CsAu2F7 (space group C2/c); r2SCAN; effective mass of electrons: 3.60 mₑ
Sc6MnCo5 (space group Immm); r2SCAN; EFG V_zz (Mn): 0.75 ×10²¹ V/m²; EFG asymmetry parameter η at the Mn site: 0.75; size of the Mn NMR quadrupolar coupling C_Q: 5.97 MHz; highest-frequency Mn NQR line: 1.64 MHz
ZnGa5Al (space group P4/mmm); r2SCAN; Zn–Ga nearest-neighbor distance: 2.67 angstrom; Ga–Al nearest-neighbor distance: 2.80 angstrom
FeTiO3 (space group P1); r2SCAN+U; average Bader volume per Fe atom: 9.4 Å3; average Bader volume per Ti atom: 6.9 Å3; average Bader volume per O atom: 12.2 Å3
Pu2ZnSi3 (space group Fmmm); r2SCAN; Pu 6d electron count per atom (filled states): 2.7; centre of gravity of the occupied Pu 6d states with respect to the Fermi energy: -3.02 eV; Pu 5f electron count per atom (filled states): 5.4; centre of gravity of the occupied Pu 5f states with respect to the Fermi energy: -1.05 eV; Zn 3d electron count per atom (filled states): 9.9; centre of gravity of the occupied Zn 3d states with respect to the Fermi energy: -7.96 eV
Zr2RhPt3Si4 (space group P-4m2); r2SCAN; resistivity–mean free path product along the worst axis: 70.1 ×10⁻¹⁶ Ω m²
Ti2Fe3Sb2 (space group R3m); r2SCAN; 11 component of the elastic stiffness tensor in Voigt notation: 204 GPa; 12 component of the elastic stiffness tensor in Voigt notation: 29.5 GPa; 13 component of the elastic stiffness tensor in Voigt notation: 24.8 GPa; 33 component of the elastic stiffness tensor in Voigt notation: 204 GPa; 44 component of the elastic stiffness tensor in Voigt notation: 85.1 GPa; 14 component of the elastic stiffness tensor in Voigt notation: 1.8 GPa
Cd2ZnTe3 (space group Cc); r2SCAN+rVV10; average Bader volume per Cd atom: 24.4 Å3; average Bader volume per Zn atom: 17.1 Å3; average Bader volume per Te atom: 42.6 Å3
Fe3Al (space group Fm-3m); r2SCAN; average Bader charge of Fe: -0.48 e; average Bader charge of Al: 1.45 e
Y3Al3Cr2O12 (space group Ia-3d); r2SCAN+U; effective mass of electrons: 4.90 mₑ
Hf2ZrPd9 (space group P4/mmm); r2SCAN; resistivity–mean free path product along the worst axis: 60.0 ×10⁻¹⁶ Ω m²
Cs2SnI4Br2 (space group C2/m); r2SCAN+rVV10; hole effective mass along the b axis: 0.60 mₑ; c-axis hole effective mass: 0.67 mₑ; m_h* (⊥ bc plane): 48 mₑ